Crystal, System, Functional, Remark, Result
reaction cod* → cyclo[CH2CH2CHCHCH2CHCHCH]* + H* on Ir(100), "cod: 1,5-cyclooctadiene", r2SCAN+rVV10//rev-vdW-DF2, the same calculation in rev-vdW-DF2 missed its lab check, forward activation barrier from the adsorbed reactant 0.33 eV; ETS − E(gas-phase reactant) -2.97 eV
decomposition of surface-bound CH3OH to surface-bound CH3O and H on Mo(110) with 10.7 coadsorbed O atoms per nm², 1.12 nm² of surface per periodic cell, optB88-vdW//rev-vdW-DF2, the same calculation in rev-vdW-DF2 missed its lab check on clean surfaces' barriers; the layer has a lower arrangement that the search missed, "forward activation barrier from the adsorbed reactant 0.72 eV; ETS(covered) − ETS(clean), both relative to the gas phase 0.21 eV"
reaction Ru(C6H6)(tmm)* → Ru(C6H6)* + tmm* on Ru(0001) precovered with 10.1 H per nm², "1.59 nm² cell, tmm: trimethylenemethane", optB88-vdW//rev-vdW-DF2, "the same calculation in rev-vdW-DF2 missed its lab check on clean surfaces' barriers; the barrier may be too high, as the path starts above the reactants' lowest state; the search may have missed a lower arrangement of the layer; the path may rise further; only an estimate, as no saddle converged", forward activation barrier from the adsorbed reactant 0.70 eV
step Rh(acac)3* → Rh(CH3C(O)CHC(CH2)O)(acac)2* + H* on the (211) face of rhodium precovered by 5.6 O atoms per nm², "1.78 nm² cell, acac: acetylacetonate", RPBE//rev-vdW-DF2, "the reactant is unbound in this method, so this means little", forward activation barrier from the adsorbed reactant 0.84 eV
the reaction SiCl2* → SiCl* + Cl* on Mo/Si-terminated tetragonal MoSi2(110), -, rev-vdW-DF2, this method missed its lab check, forward activation barrier from the adsorbed reactant 0.13 eV; ETS − E(gas-phase reactant) -2.40 eV
decomposition of adsorbed Al(CH3)3F to adsorbed Al(CH3)2F and adsorbed CH3 on Al/Ru-terminated RuAl(110), -, RPBE//rev-vdW-DF2, a bond is so stretched that an adsorbate may be little more than its pieces, forward activation barrier from the adsorbed reactant 0.04 eV